compound, space group, case, theory, mean initial-state estimate of the Zn 2p3/2 binding energy [eV], range of the initial-state estimates of Zn 2p3/2 over the sites [eV]
La2Zn3Ge6, "Cmcm, no. 63", element: Zn, "r²SCAN, initial state alone", 1021.87, 0.02